Calculated properties

orthorhombic CuAgO (space group Cmme) was studied in PBE, where its mean distance from Ag to its 2 nearest neighbours equals 2.146 Å.